lone Na ad-atom directly on GaN(10-10), with no layer in between
functional: rev-vdW-DF2
remark: the same calculation in r2SCAN+rVV10 missed its lab check on metal adatoms
adatom adsorption energy E_ads (gas-phase atom as zero, negative if bound): -1.649 eV

a single Ag adatom on Cu(111) under 1.5% of biaxial compression
functional: r2SCAN+rVV10
remark: this method missed its lab check on metal adatoms
adatom adsorption energy E_ads (gas-phase atom as zero, negative if bound): -2.715 eV

single Pt atom adsorbed on the bare (-111) surface of monoclinic HfO2
functional: HSE06+D3(BJ)//r2SCAN+rVV10
remark: the same calculation in r2SCAN+rVV10 missed its lab check on metal adatoms; the adatom is metastable, as it's lower once it enters or rearranges the surface
adatom adsorption energy E_ads (gas-phase atom as zero, negative if bound): -2.840 eV

single W adatom on Ta(110) with Ga in a quarter of its top layer
functional: DFT (PBEsol)
remark: the same calculation in r2SCAN+rVV10 missed its lab check on metal adatoms; the added element's arrangement is assumed
adatom adsorption energy E_ads (gas-phase atom as zero, negative if bound): -7.237 eV

Zr_1 on Ti(0001)
functional: r2SCAN+rVV10
remark: this method missed its lab check on metal adatoms
adatom adsorption energy E_ads (gas-phase atom as zero, negative if bound): -5.136 eV

isolated Zn atom on a single MoSe2 layer
functional: r2SCAN+rVV10
remark: this method missed its lab check on metal adatoms
adatom adsorption energy E_ads (gas-phase atom as zero, negative if bound): -0.201 eV

a single Fe adatom on 4H-SiC(0001), with one H on each top Si atom
functional: r2SCAN+rVV10
remark: this method missed its lab check on metal adatoms
adatom adsorption energy E_ads (gas-phase atom as zero, negative if bound): -1.836 eV

Ti_1 on Ni(100)
functional: RPBE
remark: the same calculation in r2SCAN+rVV10 missed its lab check on metal adatoms
adatom adsorption energy E_ads (gas-phase atom as zero, negative if bound): -5.192 eV

single Ge adatom on bare Ti-terminated TiN(111)
functional: r2SCAN+rVV10
remark: not checked against measurements; the slab's magnetism may be an artefact
adatom adsorption energy E_ads (gas-phase atom as zero, negative if bound): -4.990 eV

adsorbed Ta monomer on Ir(111) stretched biaxially by 3%
functional: DFT (PBEsol)
remark: the same calculation in r2SCAN+rVV10 missed its lab check on metal adatoms
adatom adsorption energy E_ads (gas-phase atom as zero, negative if bound): -9.285 eV

lone Fe ad-atom directly on MgO(100), with no layer in between
functional: DFT (PBEsol)
remark: the same calculation in r2SCAN+rVV10 missed its lab check on metal adatoms
adatom adsorption energy E_ads (gas-phase atom as zero, negative if bound): -1.671 eV

a single Ni adatom on Au(111) under 3% of biaxial compression
functional: r2SCAN+rVV10
remark: this method missed its lab check on metal adatoms; the adatom is metastable, as it's lower once it enters or rearranges the surface
adatom adsorption energy E_ads (gas-phase atom as zero, negative if bound): -3.086 eV

a single Co adatom on one layer of pseudomorphic Re on Ru(0001)
functional: DFT (PBEsol)
remark: the same calculation in r2SCAN+rVV10 missed its lab check on metal adatoms; the added element's arrangement is assumed
adatom adsorption energy E_ads (gas-phase atom as zero, negative if bound): -5.184 eV

lone Bi ad-atom directly on GaAs(110), with no layer in between
functional: rev-vdW-DF2
remark: the same calculation in r2SCAN+rVV10 missed its lab check on metal adatoms
adatom adsorption energy E_ads (gas-phase atom as zero, negative if bound): -2.047 eV

isolated Co adatom on 2 ML of pseudomorphic Nb on Mo(110)
functional: r2SCAN+rVV10
remark: this method missed its lab check on metal adatoms; functionals disagree on its spin; the added element's arrangement is assumed
adatom adsorption energy E_ads (gas-phase atom as zero, negative if bound): -4.054 eV

single Ru atom adsorbed on the Pt(111) surface at 1/4 ML C coverage
functional: RPBE
remark: the same calculation in r2SCAN+rVV10 missed its lab check on metal adatoms; the added element's arrangement is assumed
adatom adsorption energy E_ads (gas-phase atom as zero, negative if bound): -4.777 eV

lone Na ad-atom directly on RuAl(110), with no layer in between
functional: r2SCAN+rVV10
remark: this method missed its lab check on metal adatoms; the program warned about an electronic state; the slab's magnetism may be an artefact
adatom adsorption energy E_ads (gas-phase atom as zero, negative if bound): -2.268 eV

Cu_1 on Nb(100)
functional: RPBE
remark: the same calculation in r2SCAN+rVV10 missed its lab check on metal adatoms
adatom adsorption energy E_ads (gas-phase atom as zero, negative if bound): -3.083 eV

a single Rh adatom on monolayer 1T-HfS2
functional: rev-vdW-DF2
remark: the same calculation in r2SCAN+rVV10 missed its lab check on metal adatoms
adatom adsorption energy E_ads (gas-phase atom as zero, negative if bound): -4.657 eV

a single Ga adatom on Fe(100)
functional: RPBE
remark: the same calculation in r2SCAN+rVV10 missed its lab check on metal adatoms
adatom adsorption energy E_ads (gas-phase atom as zero, negative if bound): -2.971 eV

Au_1 on Re(0001)
functional: r2SCAN+rVV10
remark: this method missed its lab check on metal adatoms
adatom adsorption energy E_ads (gas-phase atom as zero, negative if bound): -3.928 eV

single Ru adatom on bare rutile TiO2(110)
functional: r2SCAN+rVV10
remark: this method missed its lab check on metal adatoms; the adatom is metastable, as it's lower once it enters or rearranges the surface; depends on the slab's thickness
adatom adsorption energy E_ads (gas-phase atom as zero, negative if bound): -2.569 eV

lone Sb ad-atom directly on AlN(10-10), with no layer in between
functional: rev-vdW-DF2
remark: not checked against measurements
adatom adsorption energy E_ads (gas-phase atom as zero, negative if bound): -2.379 eV

isolated Pt adatom on monolayer MoS2 under 1.5% biaxial tensile strain
functional: DFT (PBEsol)
remark: the same calculation in r2SCAN+rVV10 missed its lab check on metal adatoms
adatom adsorption energy E_ads (gas-phase atom as zero, negative if bound): -3.715 eV

lone Mg ad-atom directly on InP(110), with no layer in between
functional: HSE06+D3(BJ)//r2SCAN+rVV10
remark: the same calculation in r2SCAN+rVV10 missed its lab check on metal adatoms; the adatom is metastable, as it's lower once it enters or rearranges the surface
adatom adsorption energy E_ads (gas-phase atom as zero, negative if bound): -1.758 eV

Ge/α-Al2O3(0001) (single adatom, clean surface)
functional: r2SCAN+rVV10
remark: not checked against measurements
adatom adsorption energy E_ads (gas-phase atom as zero, negative if bound): -1.993 eV

isolated Y adatom on clean β-Si3N4(0001)
functional: r2SCAN+rVV10
remark: this method missed its lab check on metal adatoms; the adatom is metastable, as it's lower once it enters or rearranges the surface; the surface is metastable, as it has a lower form
adatom adsorption energy E_ads (gas-phase atom as zero, negative if bound): -7.765 eV

a single Pb adatom on Al(111)
functional: RPBE
remark: the same calculation in r2SCAN+rVV10 missed its lab check on metal adatoms
adatom adsorption energy E_ads (gas-phase atom as zero, negative if bound): -2.551 eV

single Co adatom on 1 ML pseudomorphic Ir/Rh(111)
functional: r2SCAN+rVV10
remark: this method missed its lab check on metal adatoms; the program warned about an electronic state; the slab's magnetism may be an artefact; the added element's arrangement is assumed
adatom adsorption energy E_ads (gas-phase atom as zero, negative if bound): -4.083 eV

single Si adatom on α-quartz SiO2(0001) with 9.7 geminal silanols per nm²
functional: DFT (PBEsol)
remark: not checked against measurements; the adatom is only metastable, as it can react with the surface
adatom adsorption energy E_ads (gas-phase atom as zero, negative if bound): -1.048 eV

lone Ni ad-atom directly on TaC(100), with no layer in between
functional: rev-vdW-DF2
remark: the same calculation in r2SCAN+rVV10 missed its lab check on metal adatoms; the program warned about an electronic state
adatom adsorption energy E_ads (gas-phase atom as zero, negative if bound): -3.759 eV

a single Si adatom on bare NiAl(110)
functional: RPBE
remark: not checked against measurements
adatom adsorption energy E_ads (gas-phase atom as zero, negative if bound): -3.915 eV